At the r²SCAN+rVV10 level, a surface Cl atom (bonded to C of the adsorbate; 0.8 Å above the adsorbate-free surface's top heavy atom) beside reacted CF2 (turned into CClF2 (with Cl from the slab, on Si)) on Cl-terminated Si(111) (one Cl per top-layer Si atom) (at a coverage of 0.87/nm²) (remark: other products may be lower) shows an interatomic distance of the Cl-C bond (substrate to adsorbate) of 1.76 Å.